Computed values

[PBEsol ΔSCF on HSE06 geometries] amorphous Al2O3 on an amorphous SiO2 substrate, O atom (bonded to 3 Al at 1.78 to 1.80 Å; 2.3 Å from the defect's centre; 2.8 Å into the amorphous Al2O3 from the interface) at an O vacancy (charge +1; spin moment 1 μB; 2.6 Å into the amorphous Al2O3 from the interface) in a stack (remark: atoms' shifts narrowly missed their lab check; one small model of the interface; not converged with the cell's size): ΔEB^initial(O 1s) vs. the same atom without the defect = 0.92 eV
[HSE06 on r2SCAN+rVV10 geometries] tetragonal (P42/nmc) phase of Hf0.5Zr0.5O2 doped with Ba on 6.25% of cation sites, with 3.12% of the O sites vacant for charge compensation, 0% biaxial strain relative to the polar phase's (001) plane, lowest-energy orientation for this phase, one Hf15Zr15Ba2O62 SQS cell (remark: the same calculation in r2SCAN+rVV10 missed its lab check; the tetragonal cell is distorted, and is tetragonal only on average): ΔE vs. polar Pca21 film = 8.9 meV per formula unit
[HSE06 on r2SCAN geometries] single interstitial Ag atom in a-Al2O3, net charge 0, mean of per-cell minimum-energy sites (remark: not checked against measurements; a learned potential made the glass; the glass settled further in some cells): formation energy with μ_Ag set to the energy of an isolated Ag atom = 0.46 eV
[rev-vdW-DF2] HCOO adsorbed on Rh(111) precovered with 1.9 (MeCp) per nm², 1.57 nm² cell (remark: this method missed its lab check on clean surfaces): reaction energy to form it from the gases H2O, CH4 and H2 = 1.02 eV
[ωB97M-V//ωB97X-D3(BJ)] gas-phase dissociation SnF(hmds)⁺ → SnF⁺ + hmds, hmds: bis(trimethylsilyl)amido (remark: not checked against measurements): 0 K dissociation energy = 2.73 eV
[r2SCAN] orthorhombic AlCu3 (Pmmn), freestanding 0.89 nm (001) film, 8 atomic planes, both surfaces mixed Al-Cu, terminating cut 0.77 Å above the next Cu plane, b longer than a, at 300 K, conduction along [010] (remark: not checked against measurements): ballistic conductance per width G/W at -0.2 eV relative to the Fermi level = 10.2 G₀/nm, ballistic conductance per width G/W at -0.1 eV relative to the Fermi level = 9.69 G₀/nm, ballistic conductance per width G/W at +0.1 eV relative to the Fermi level = 9.91 G₀/nm, ballistic conductance per width G/W at +0.2 eV relative to the Fermi level = 10.6 G₀/nm
[r2SCAN] a-GaZnO (Ga:Zn = 5:1), Ga atom (bonded to 5 O; 3.42 Å from the defect) at an O vacancy (charge +2; the missing O was bonded to 3 Ga; nearest metals Ga at 1.5 Å, Ga at 2.0 Å, Ga at 2.8 Å, Ga at 3.0 Å and Ga at 3.4 Å) (remark: not checked against measurements; a learned potential made the glass; without the cell's charged background, about 0.2 eV higher per unit of positive charge; with the core hole its sign may differ): initial-state Ga 1s core-level binding energy shift relative to the Ga average in the defect-free film = 0.17 eV, initial-state contribution to the Ga 1s binding energy shift, referenced to the same atom with no defect present = 0.14 eV
[rev-vdW-DF2] a 3-atom Sn cluster on monolayer 1T-PtSe2, lowest form found, unreacted with the surface (remark: the same calculation in r2SCAN+rVV10 missed its lab check; the program warned about an electronic state): cohesive energy per atom of the adsorbed cluster, including its bonding to the surface, vs. free atoms (positive = bound) = 2.51 eV
[r2SCAN] sulfur substituted for silicon at the (103)[010] symmetrical tilt grain boundary in C11b-structured WSi2, area per solute atom of 1.00 nm² (remark: not checked against measurements): ΔE_seg for the lowest-energy segregation site, bulk WSi2 substitutional reference (negative = attractive) = -0.74 eV
[r2SCAN ΔSCF on HSE06 geometries] amorphous SiO2 on an amorphous InGaZnO4 substrate, In atom (bonded to 5 O at 2.01 to 2.15 Å; 3.8 Å from the defect's centre; 4.8 Å into the amorphous InGaZnO4 from the interface) at interstitial O (charge 0; 3.2 Å into the amorphous InGaZnO4 from the interface) in a stack (remark: atoms' shifts narrowly missed their lab check; one small model of the interface; includes a wider rearrangement of the stack): In 3d chemical shift relative to the same atom in the absence of the defect = -0.02 eV
[r2SCAN-D4/SMD//B3LYP-D4] the aqueous cleavage of the Si-N bond of Si(OH)F2-NHSiH3 (a cluster model of silicon nitride) by H2PO4⁻, 3 further explicit waters, etchant at 1 mol/L, associative path (remark: this method missed its lab check): G(reactant complex) − G(separated reactants) at 25 °C = -4.0 kJ/mol, Gibbs energy of activation Δ‡G for TS1 measured from the isolated reactants (formation of the Si-O bond, 25 °C) = 9.0 kJ/mol, relative Gibbs energy of intermediate 1 (adduct, 25 °C, separated reactants = 0) = -3.0 kJ/mol, ΔG‡(TS2, H transfer) measured from the separated reactants at 25 °C = 7.0 kJ/mol, relative Gibbs energy of the adduct INT2 (25 °C, separated reactants as zero) = -8.0 kJ/mol, TS3 free energy vs. free reactants (Si-N bond rupture, 25 °C) = 4.7 kJ/mol
[PBE0-D3(BJ) on r2SCAN+rVV10 geometries] hybrid organosilica glass (SiCOH) with CH2 substituted for one in four bridging oxygens (simulation cell Si32C16O48H32), reaction Si-O + H2S → Si-SH + H-O of one molecule with one Si-O bond, for one representative 1.63 Å Si–O bond, attacked Si coordinated by 4 O, leaving O by 2 Si, Si–O–Si angle 144° (remark: the same calculation in r2SCAN+rVV10 missed its lab check on reaction energies; the glass is a bond-switching model): product-state energy with the free molecule plus empty glass as the zero of energy (negative = more stable) = 1.96 eV
[r2SCAN+rVV10] α-cristobalite SiO2(101) with 4.9 F per nm², etch step (*O)3SiF + CF3(g) → (*O)2SiF(CF3) + *O• (CF3• breaking the Si-O back bond, from the Si side), 1.63 nm² cell: highest occupied level of the slab relative to the vacuum level before reaction = -9.39 eV, E_LUMO − E_vac of the slab before reaction = -2.32 eV, outward dipole moment of the cell at the TS relative to the unreacted surface = -0.22 e Å
[transition-state theory on PBEsol with r2SCAN+rVV10's prefactor] lone Nb adatom at a square-microfaceted A step on Re(0001) (remark: the same calculation in r2SCAN+rVV10 missed its lab check on barriers): hop frequency per pathway for crossing the descending step at 25 °C = 0.0011 s⁻¹, hop frequency per pathway for crossing the descending step at 100 °C = 1.3 s⁻¹, hop frequency per pathway for crossing the descending step at 250 °C = 4400 s⁻¹, hop frequency per pathway for crossing the descending step at 400 °C = 400000 s⁻¹
[r2SCAN molecular dynamics] clean MgO(100), one impact of a neutral 50 eV Ar atom, along the surface normal, projectile path 1.09 Å from O and 1.11 Å from Mg, each at the top of the surface, 0 K slab, depths from the highest atom of the host, negative above it (remark: one trajectory, not a mean): instantaneous penetration depth of the projectile at 23.1 fs = -0.65 angstrom, instantaneous penetration depth of the projectile at 32.2 fs = 0.00 angstrom, instantaneous penetration depth of the projectile at 125.9 fs = 0.71 angstrom, instantaneous penetration depth of the projectile at 169.5 fs = -1.11 angstrom, instantaneous penetration depth of the projectile at 202.3 fs = -3.06 angstrom, instantaneous penetration depth of the projectile at 234.2 fs = -5.00 angstrom
[r2SCAN on HSE06 geometries] ordered Hf0.5Zr0.5O2 (Pc), Ta-on-Hf substitution adjacent to an Y-on-Hf substitution, polar orthorhombic phase, Hf and Zr in alternate (001) planes, charge +1, spin 1/2, about C1 symmetry, nucleus: Hf with 7 O at 2.03 to 2.22 Å, 2.21 Å from the atom with the most spin (remark: a lower, rearranged state exists; the isotropic part lacks core polarization): isotropic hyperfine coupling constant of ¹⁷⁷Hf = -20.6 MHz, axial part (A∥ − A_iso)/2 of the ¹⁷⁷Hf hyperfine tensor = -0.60 MHz
[RPBE] isolated Nb atom on TiN(111) capped with a complete layer of O on the lattice sites of the next N layer (remark: the same calculation in r2SCAN+rVV10 missed its lab check on metal adatoms; an idealized termination): adsorption energy relative to the free atom (negative = bound) = -4.709 eV
[rev-vdW-DF2] otherwise H-terminated Si(001)-2×1, band of the symmetric Ge-Si stretch of Si bonded to two Cl and two Ge (mixed with the symmetric Si-Cl stretch of Cl bonded to Si; one mode per cell) at the reacting site after the step SiCl2(g) → SiCl2* (at the two atoms of one dimer (bare Ge and bare Ge)), simulation cell of 2.4 nm² (remark: the product may have lower forms): average length of the stretching bonds = 2.355 angstrom
[PBEsol] polar orthorhombic HfO2 (space group 29) with cation-site Sc at 6.25% and compensating O vacancies on 1.56% of the O sublattice, biaxially strained (0%) (001) film, single Hf30Sc2O63 SQS, coherent polarization reversal, O-crossing path through Pbcm (cation planes traversed) (remark: the same calculation in r2SCAN+rVV10 missed its lab check; real films switch at far lower fields): intrinsic coercive field from the maximum slope of the switching path, forward = 18.6 MV/cm, Ec,int from the path's maximum slope, backward direction = 18.6 MV/cm
[RPBE] O vacancy near the interface of SiO2 on Si0.5Ge0.5(001) strained to Si, 5.7 Å into the amorphous SiO2 from interface 1, total charge 0, reaction: Si-Si + H2 → Si-H + H-Si (remark: one path at one site in one model; the reactants have a lower arrangement; not checked against measurements): EIS − E(site⁰) − E(H2, gas) = 0.96 eV
[PBEsol ΔSCF on r2SCAN+rVV10 geometries] clean (0001) surface of cobalt, Co atom (in C5H5Co; bonded to 5 C, and to 3 Co of the surface) of the adsorbed product of the step Co(C5H5)(CO)* → Co(C5H5)* + CO* (earlier: CoCp(CO)2 dissociates at its bond to CO), adsorption density 1.19 nm⁻² (remark: its lab check passed, but had no case like this; the product may have lower forms; about the mean of a spin-split line; less sure for a transition metal in a compound): binding energy offset of the cobalt 2p3/2 photoemission peak from the substrate's own peak = -0.07 eV
[r2SCAN+rVV10] a rearranged form of bare C54-TiSi2(001), after adsorbing 15.3 Br per nm², 1.57 nm² cell (remark: a lower structure may exist; a rebuilt layer, which a real surface needn't reach; r2SCAN+rVV10's magnetism here may be an artefact): mean Bader charge of added Br bonded to 1 Si = -0.67 e, mean Br-Si bond length for added Br bonded to 1 Si = 2.216 angstrom
[r2SCAN on r2SCAN+rVV10 geometries] fluorinated (-111) surface of monoclinic HfO2 with 18.3 F atoms per nm², surface Hf atom (bonded to 4 F and O, and to N of the adsorbate; 0.1 Å above the adsorbate-free surface's top heavy atom) beside intact adsorbed Hf(NEtMe)4, adsorption density 0.76 nm⁻² (remark: the surface is metastable, as it has a lower form; a bond of the surface opens; less sure, as electrons probably drifted into a level that the hole pulls down): final-state partial charge on Hf from Bader analysis, including the charge of the core hole = 2.77 e
[RPBE on rescaled rev-vdW-DF2 geometries] stepped Mo(321) with one Mo atom at a depth of 2.3 Å replaced by Ir (remark: the same calculation in rev-vdW-DF2 missed its lab check on pure metals): energy to replace one molybdenum atom with iridium using the elemental solids as reservoirs = 0.62 eV, segregation energy relative to the equivalent site 4.0 Å below the surface (negative if this site is favored) = 0.38 eV